DFT results

[RPBE + Boltzmann transport] Pd2B in Pnnm (remark: the same calculation in r2SCAN missed its lab check): phonon-limited resistivity at 373 K (along a) = 13.9 μΩ cm, phonon-limited resistivity at 373 K (along b) = 10.4 μΩ cm, phonon-limited resistivity at 373 K (along c) = 30.4 μΩ cm, phonon-limited resistivity at 373 K (averaged over directions) = 14.9 μΩ cm